Calculated properties

Y2Zr6SO [Fm-3m]; SevenNet-0 (machine-learned potential); formation energy -0.7 eV/atom